Calculated properties

formula  space group  system  method  remark  result
beta-Si3N4  P63/m  Sc on Si's site, in its lowest form at each charge  HSE06 hybrid DFT  not checked against measurements  defect relaxation volume in charge state -1 at E_F = E_VBM 12.0 Å^3; trace of the relaxation volume tensor for q = -1, E_F at the CBM 9.8 Å^3; linear strain dependence of the formation energy under in-plane biaxial tension on (001), defect charge -1, Fermi level pinned at the valence band edge -243 meV/%; rate of change of the formation energy with uniaxial-stress tensile strain along [100], q = -1, Fermi energy at the valence band edge, lowest value over orientations -121 meV/%; maximum strain derivative of the defect formation energy over orientations, uniaxial tension along [100], charge state -1, Fermi level at the VBM -33 meV/%
non-crystalline SiO2 with 1 mol of OH per 6 mol of Si (simulation cell Si36O75H6)  -  one NH3 molecule  transition-state theory on rev-vdW-DF2 on r2SCAN+rVV10 geometries  not checked against measurements; the glass is a bond-switching model; may hold only below about 10^-1 Pa; uncertain by an order of magnitude or more; a real film may be far more permeable; in some cells what the saddle joins is unconfirmed, or the barrier is only a lower bound for its path, or a lower path may be missing, or one of the path's saddles is unconfirmed, so the barrier may be too low  lg P at 25 °C (permeability P in mol/(m·s·Pa), dilute permeant, median over 5 cells) -24.6
amorphous hydrogenated silicon nitride (SiN:H) with 20 atomic percent hydrogen (simulation cell Si44N62H26)  -  reaction Si-H + NH3 → Si-NH2 + H2 of one molecule with one Si-H bond, at one 1.48 Å bond picked for a low transition state, with the attacked Si bonded to H at 1.48, N at 1.78, N at 1.81 and N at 1.82 Å, and the leaving H to 1 Si  r2SCAN on r2SCAN+rVV10 geometries  the same calculation in r2SCAN+rVV10 missed its lab check on reaction energies; the glass is a bond-switching model  net reaction energy (zero at infinitely separated molecule and glass, byproduct evolved as free gas, exothermic negative) -0.76 eV
cubic Al3Sc  Pm-3m  vacancy-assisted Zn migration, on Al's site, paired with a vacancy of Al, rich limits set by the pure elements or spontaneous vacancies, ignoring other compounds  RPBE on r2SCAN geometries  the same calculation in r2SCAN missed its lab check; diffusion in real samples may be far faster  Al-rich activation energy for diffusion via equilibrium vacancies 2.31 eV; Sc-rich activation energy for diffusion via equilibrium vacancies 1.73 eV
C2H6 on the hydroxylated (111) surface of cubic bixbyite Y2O3, 3.1 bridging OH nm⁻²  -  coverage 0.52 per nm², intact  HSE06-D3//r2SCAN+rVV10  not checked against measurements  adsorption energy E_ads (negative = exothermic) -0.47 eV
reaction Ir(hfac)* + O* → Ir* + CF3C(O)2CHC(CF3)O* on Ir(211)  -  hfac: hexafluoroacetylacetonate  harmonic transition-state theory on rev-vdW-DF2  this method missed its lab check on barriers; the barrier may be too low, as DFT didn't follow the whole path; a much lower path may exist  log₁₀(k_1/s⁻¹), forward step, per site with θ = 1 for each adsorbed reactant, T = 200 °C -8.9; log₁₀(k_1/s⁻¹), forward step, per site with θ = 1 for each adsorbed reactant, T = 300 °C -5.2; log₁₀(k_1/s⁻¹), forward step, per site with θ = 1 for each adsorbed reactant, T = 400 °C -2.6; log10 of the reverse rate coefficient in s⁻¹ per surface site at 300 °C, for unit coverages of the reacting species 4.4
fluorine-terminated rutile SnO2(110) at 9.3 F nm⁻²  -  reaction Sn* + F* + Si(CH3)3(OCH3)(g) → Sn(OCH3)* + SiF(CH3)3(g) at a top Sn atom (originally bonded to 5 O and 1 F), 1.29 nm² cell  rev-vdW-DF2//r2SCAN+rVV10  not checked against measurements; a state may be metastable; its electronic state is in doubt; sensitive to the slab's thickness  ligand uptake energy (negative = exothermic) -0.35 eV
the aqueous cleavage of the Si-O bond of SiH(OH)2-OSiH3 (a cluster model of hydrogen silsesquioxane) by HF with H3O⁺  -  3 further explicit waters, etchant at 1 mol/L, its parts already together, associative path  r2SCAN-D4/SMD//B3LYP-D4  this method missed its lab check; the change with temperature is unreliable  log10(k_Eyring/s⁻¹) per bond at 80 °C with 1 mol/L pre-associated etchant 3.0